{"compound": "SrMg₆Cu₂", "space_group": "P4/mmm, tetragonal", "method": "DFT (r2SCAN)", "colour CIELAB (L*)": 91, "colour CIELAB (a*)": 0.00, "colour CIELAB (b*)": 0.00, "colour CIELAB (C*)": 0.00}
{"compound": "BaSi(PO₄)₂", "space_group": "R-3m, rhombohedral", "method": "DFT (r2SCAN)", "field gradient Vzz (P) [×10²¹ V/m²]": -2.99, "field gradient's asymmetry (P)": 0.00}
{"compound": "Ca₂MgWN₄", "space_group": "Pmn2₁, orthorhombic", "method": "r²SCAN shifted to the HSE06 gap", "refractive index at 589 nm (along a)": 2.31, "refractive index at 589 nm (along b)": 2.29, "refractive index at 589 nm (along c)": 2.28}
{"compound": "Li2UTi2S6", "space_group": "C2/m", "method": "DFT (r2SCAN)", "states at Fermi level with spin-orbit coupling [per eV per atom]": 0.32}
{"compound": "MnFeCoSb", "space_group": "F-43m, cubic", "system": "121Sb Mössbauer spectrum", "method": "DFT (r2SCAN)", "isomer shift against InSb (Sb) [mm/s]": 4.03, "quadrupole coupling (Sb) [mm/s]": 0.00}
{"compound": "Sr₄ZnGa", "space_group": "P4/mmm, tetragonal", "method": "r²SCAN+rVV10", "plasma frequency [eV]": 2.99, "rms Fermi velocity [×10⁵ m/s]": 4.46, "resistivity times mean free path [×10⁻¹⁶ Ω m²]": 27.5, "lowest plasma frequency [eV]": 1.99, "highest plasma frequency [eV]": 3.38, "resistivity times mean free path along best axis [×10⁻¹⁶ Ω m²]": 22.3}
{"compound": "W₂N₃", "space_group": "Cm, monoclinic", "method": "DFT (r2SCAN)", "elastic constant (C11) [GPa]": 594, "elastic constant (C12) [GPa]": 167, "elastic constant (C13) [GPa]": 144, "elastic constant (C22) [GPa]": 605, "elastic constant (C23) [GPa]": 123, "elastic constant (C33) [GPa]": 523}
{"compound": "CmPd₃", "space_group": "Pm-3m, cubic", "method": "DFT (r2SCAN)", "elastic constant (C11) [GPa]": 192, "elastic constant (C12) [GPa]": 106, "elastic constant (C44) [GPa]": 65.3}